First-principles data

r2SCAN+rVV10 predicts that the band of the umbrella of CH3 bonded to C (one mode per cell) at the reacting site before the step O-Hf(NEtMe)(OH)2* + H2O → O-Hf(OH)3* + HNEtMe (earlier: Hf(NEtMe)4 binds at O-H and loses NEtMe as HNEtMe, then H2O replaces the grafted group's NEtMe with OH, releasing HNEtMe (twice)) on low-cristobalite SiO2(101) (single-silanol coverage: 4.9 nm⁻²) (1.6 nm² surface cell) (remark: not checked against measurements) has an infrared intensity (per cell, field normal to the surface) of 0.1 km/mol.